r2SCAN+rVV10 run on amorphous Si3N4 with 4.3 NH2 and 4.3 NH per nm², band of the scissor of NH2 bonded to Si (4 modes per cell) at the reacting site before the step N-H* + HfCl4 → N-HfCl3* + HCl, 1.2 nm² cell (remark: not checked against measurements; one small patch, and a learned potential made the glass) finished: I_IR per cell (E ⊥ surface) = 97 km/mol
transition-state theory on rev-vdW-DF2 on r2SCAN+rVV10 geometries run on GeS2 with an amorphous structure, one CO2 molecule (remark: not checked against measurements; a learned potential made the glass; may hold only below about 10^5 Pa; uncertain by an order of magnitude or more; a real film may be far more permeable; in some cells the barrier is only a lower bound for its path) finished: decadic logarithm of the gas permeability coefficient in mol/(m s Pa), low-concentration limit, 25 °C, median of 5 model cells = -22.6
DD-PBE0 on HSE06 geometries run on monoclinic HfO2, indium on the hafnium site next to aluminum on the hafnium site, charge -1, spin 1/2, about C1 symmetry, nucleus: Hf with 7 O at 2.03 to 2.29 Å, 2.13 Å from the atom with the most spin (remark: this charge is never the stable one; the isotropic part lacks core polarization) finished: A_iso(¹⁷⁷Hf) = -23.3 MHz, dipolar ¹⁷⁷Hf hyperfine coupling constant T (A∥ = a_iso + 2T) = 0.72 MHz
PBEsol on HSE06 geometries run on wurtzite AlN (P63mc), Co on Al's site, charge -1, spin 3/2, about C3v symmetry, nucleus: Co with 4 N at 2.02 to 2.03 Å, part of the defect and with the most spin (remark: not checked against measurements) finished: e²Qq/h (⁵⁹Co) = -10.9 MHz
ωB97X-D3(BJ) run on bound product complex of Ni(acac)2 reacting with SiCl4 in the gas phase to Ni(acac)Cl and SiCl3OC(CH3)(CHC(CH3)(O)), triplet; acac: acetylacetonate (remark: a ground state's spin is unsure) finished: ΔS(298 K, 1 bar) relative to separated reactants = -177.8 J/(mol K)
HSE06 on r2SCAN+rVV10 geometries run on polar Pca2₁ phase of ZrO2 doped with N on 3.12% of anion sites and compensated by vacancies on 1.56% of O sites, clamped to the polar phase's (111) plane at -2% biaxial strain, in its own lowest orientation, Zr32O61N2 cell (remark: not checked against measurements) finished: ΔE_HOMO relative to the polar Pca2_1 film, aligned at the anions = 0.00 eV, conduction band edge relative to that of the polar Pca21 film, with levels aligned at the anions = 0.00 eV
PBEsol on HSE06 geometries run on rutile TiO2, ruthenium on the titanium site, charge +2, spin 1, about C2 symmetry, nucleus: Ti with 6 O at 1.89 to 2.13 Å, 3.66 Å from the atom with the most spin, mean of 2 alike (remark: not checked against measurements; the sign means little, as η is near 1) finished: C_Q(⁴⁷Ti) = 22.1 MHz
optB86b-vdW on r2SCAN geometries run on orthorhombic Mo1 N1 (Pnma, orthorhombic), vacancy-mediated migration of tin, on Mo's site, paired with a vacancy of Mo, axes b < c < a (remark: not checked against measurements; the perfect host can distort, which makes this less sure; a structure wasn't relaxed in its final electronic state; activation energies built on it missed their lab check) finished: migration barrier E_m (∥ [010]) = 3.05 eV, upper-bound migration barrier for diffusion in the (100) plane = 3.54 eV, upper-bound activation energy for migration in three dimensions = 3.84 eV, highest transition-state energy among the impurity hops, referenced to the ground-state impurity–vacancy complex = 0.54 eV
r2SCAN+rVV10 run on otherwise clean InN(10-10), reaction OH* → O* + H* (decomposition of an adsorbed fragment; the group's H moves to a surface N atom that is three or more bonds from its site, and its O atom bonds to a surface In atom that is two bonds from its site) at two bonded surface atoms (In-OH and N-H), 1.61 nm² cell (remark: this method missed its lab check on barriers) finished: activation energy = 0.96 eV, reverse reaction barrier = 0.72 eV
rev-vdW-DF2 run on (CH3)2NNH2/Ir(111) (methylcyclopentadienyl precoverage 1.9 nm⁻²), 1.61 nm² cell (remark: this method missed its lab check on clean surfaces) finished: adsorbate binding energy (negative = attractive) = -1.33 eV
r2SCAN+rVV10 run on freestanding HfO2 membrane with (001) faces and 6 cation layers, derived from the monoclinic P21/c polymorph, 2×1 cell, bare, doped with 1 Si for Hf per 53 Å² cell, dopants in the outermost cation layer (remark: not checked against measurements; includes a lasting rearrangement of the host) finished: average change in bond vectors upon doping, cation layer 1 counted from the surface near the dopants = 0.54 Å, average change in bond vectors upon doping, cation layer 2 counted from the surface near the dopants = 0.25 Å, average change in bond vectors upon doping, cation layer 3 counted from the surface near the dopants = 0.07 Å, average change in bond vectors upon doping, cation layer 4 counted from the surface near the dopants = 0.03 Å, average change in bond vectors upon doping, cation layer 5 counted from the surface near the dopants = 0.02 Å, average change in bond vectors upon doping, cation layer 6 counted from the surface near the dopants = 0.01 Å
PBEsol on HSE06 geometries run on baddeleyite (ZrO2), palladium on the zirconium site, charge -3, spin 1/2, about C1 symmetry, nucleus: O with 3 Zr at 2.06 to 2.20 Å and 1 Pd at 2.12 Å, 2.12 Å from the atom with the most spin finished: a_iso(¹⁷O) = -32.2 MHz, axial component of the ¹⁷O hyperfine tensor, (A∥ − A_iso)/2 = -6.62 MHz, C_Q(¹⁷O) = -1.54 MHz, Voronoi spin population of the atom = 0.045 electrons
r2SCAN+rVV10 run on InGaZnO4 (amorphous, 6.9 surface OH per nm²), Zr atom (in C7H12NOZr; bonded to O, N and 5 C, and to 2 O of the surface) of the adsorbed product of the step O-Zr(C5H5)(NMe2)2* + H2O → O-Zr(C5H5)(NMe2)(OH)* + HNMe2 (earlier: ZrCp(NMe2)3 binds at O-H and loses NMe2 as HNMe2), coverage 0.86 per nm² (remark: one small patch, and a learned potential made the glass; the surface is metastable, as it has a lower form; the product may have lower forms) finished: vertical offset Δz from the highest non-H atom of the pre-adsorption surface = 1.0 Å
DFT-HSE06 run on Ga on As's site near the interface of pseudomorphic In0.5Ga0.5As on InP(001), 1.0 Å into the In0.5Ga0.5As from interface 1, at a site bonded to 1 Ga + 3 In (remark: one site in one model; not converged with the cell's size; this method missed its lab check) finished: effective U for charge state +1 = 0.21 eV, effective U for charge state 0 = 0.57 eV, effective U for charge state -1 = 0.39 eV
DFT-HSE06 run on silicon on the carbon site near the interface of SiO2 with the polar faces of 4H-SiC (model 3), 5.8 Å into the 4H-SiC from interface 2, the C face, (000-1), of 4H-SiC against SiO2, at a site bonded to 4 Si (remark: one site in one model; shallow levels aren't counted) finished: thermodynamically stable charge state with E_F at the 4H-SiC valence band maximum = 1 e, q(E_F = E_C), 4H-SiC = 0.00 e
LAK on r2SCAN geometries run on P-4m2 phase of Si3Ge with gallium substituted for 0.521% of its silicon atoms (1.9×10²⁰ dopants per cm³), ordered alloy, periodic array of neutral dopants, site beside 2 Si and 2 Ge, at the undoped r2SCAN lattice, site symmetry mm2, no spin-orbit coupling (remark: the same calculation in HSE06 missed its lab check; another form is close in energy, and other methods may prefer it) finished: c-axis optical mass m*_opt (undoped host, rigid bands, same hole concentration) = 0.326 m_e, Drude optical mass transverse to c for the rigid valence bands of the undoped host with the same number of holes = 0.330 m_e
r2SCAN+rVV10 on r2SCAN geometries run on Co interstitial in a-ZrO2, Fermi level at mid-gap (remark: not checked against measurements; a learned potential made the glass) finished: charge state with the lowest formation energy = 2 e
DFT-r2SCAN run on alpha-Ge, lithium interstitial defect next to silicon on a lattice site, at the measured lattice, charge +1, C2v symmetry, local vibrational mode: the highest of 6, shared by the defect's Si and Li finished: harmonic isotope shift for ⁷Li → ⁶Li substitution at the defect Li site = 16.3 1/cm, change in harmonic wavenumber when the defect's silicon-28 atom is replaced by silicon-30 = -5.0 1/cm
rev-vdW-DF2//r2SCAN+rVV10 run on amorphous SiO2 surface bearing 4.1 Si-CH3 groups per square nanometer, etch step (*O)2Si(CH3)2 + HF(g) + NH3(g) → (*O)SiF(CH3)2 + *OH + NH3(g) (HF breaking the Si-O back bond, with NH3 as the proton's relay), at the Si that starts bonded to O at 1.64, O at 1.65, C at 1.84 and C at 1.85 Å, whose 1.64 Å bond breaks, 1.45 nm² cell (remark: not checked against measurements; a better way to the gas may need less; may include the release of crowding strain; one patch of a glass that a learned potential made; one site of one small amorphous model) finished: desorption energy E_des of the volatile product = 0.65 eV
r2SCAN molecular dynamics run on rearranged form of fluorinated wurtzite ZnO(10-10), with F, recoil ejection of F from the surface, kick 25° from the outward normal at a random open azimuth to the F atom, which has 2 F-Zn bonds to the surface and is outermost, 1.34 nm² cell at 0 K, one trajectory after a recoil of 6.659 eV finished: F rise (t = 7.88 fs) = 0.57 Å, F rise (t = 15.56 fs) = 1.03 Å, F rise (t = 26.23 fs) = 1.56 Å, F rise (t = 39.03 fs) = 2.05 Å, F rise (t = 53.66 fs) = 2.52 Å, F rise (t = 71.94 fs) = 3.03 Å
PBEsol on HSE06 geometries run on zinc blende SiGe (F-43m, cubic), silver on the silicon site, an ordered alloy, charge +1, spin 1, about Cs symmetry, nucleus: Ag with 4 Ge at 2.52 to 2.58 Å, part of the defect, 2.52 Å from the atom with the most spin finished: Voronoi spin population of the atom = 0.229 electrons
DFT-r2SCAN run on a-In-Ga-O (cation ratio In:Ga = 1:1), O atom (bonded to 3 Ga; 2.34 Å from the defect) at an O vacancy with one H 3.2 Å away (charge -1; as H on metal; the missing O was bonded to 1 In and 2 Ga; the metals nearest to the vacant site are In at 1.7 Å, Ga at 1.7 Å, Ga at 2.2 Å, Ga at 2.6 Å and Ga at 3.5 Å) (remark: not checked against measurements; a learned potential made the glass; metals trap two of the electrons, and in HSE06 such forms are almost never as stable as charge +1; includes a lasting rearrangement of the glass; without the cell's charged background, about 0.2 eV higher per unit of positive charge; with the core hole its sign may differ) finished: initial-state O 1s binding energy relative to the average for oxygen in the defect-free film = 0.35 eV, initial-state chemical shift of the O 1s XPS binding energy from the same atom's defect-free value = 0.34 eV
DFT-PBEsol run on hexagonal Co (P6_3/mmc, hexagonal), in tension along [2-1-13], other stresses relaxed (remark: past the first instability in PBEsol) finished: true stress σ at a tensile strain of 8.8% = 19.1 GPa, true stress σ at a tensile strain of 10% = 20.1 GPa, true stress σ at a tensile strain of 10.6% = 20.1 GPa, true stress σ at a tensile strain of 11.2% = 20.1 GPa, true stress σ at a tensile strain of 11.9% = 19.7 GPa, true stress σ at a tensile strain of 12.5% = 18.5 GPa
transition-state theory on rev-vdW-DF2//r2SCAN+rVV10 run on diamond(001)-2×1 with the rest of the surface covered by H, reaction H(g) + F* → HF(g) (abstraction by a radical) at a surface C atom, a neighbouring C bears H, 1.01 nm² cell (remark: r2SCAN+rVV10 missed its lab check on barriers) finished: log10 of the reaction rate per free site in s⁻¹ from the gas at 1 Torr and 700 °C = 2.3, log10 of the reaction rate per free site in s⁻¹ from the gas at 1 Torr and 900 °C = 2.9, log10 of the reaction rate per free site in s⁻¹ from the gas at 1 Torr and 1100 °C = 3.4